First-principles data

crystal, space group, system, method, remark, result
Hf2Te3S3, -, "Zr substituting for Hf (10-fold site) in a sheet, under +1% of biaxial strain in its plane, 25% Zr", DFT (PBE), -, calculated E_gap (HOMO-LUMO) 0.000 eV
ordered MoSSe0.5Te0.5, P3m1, "neutral V_Mo defect (next to 6 S), simulation box of 24 atoms", PBEsol0, "doubtful: the moment doesn't fit the electron count, so bands are partly filled on this k-mesh", calculated E_gap (HOMO-LUMO) 0.000 eV; net μ_spin per cell 1.5 Bohr magnetons; max. atomic spin moment m_s 0.184 Bohr magnetons
B3InP2Sb2, R3m, "Mg_In defect, 1 in every 4 substituted", DFT (PBE), -, calculated E_gap (HOMO-LUMO) 0.000 eV
ordered Sn0.2Si0.8C, R3m, "neutral V_C defect (site 5 of 5), simulation box of 30 atoms", PBE+D3, -, calculated E_gap (HOMO-LUMO) 0.000 eV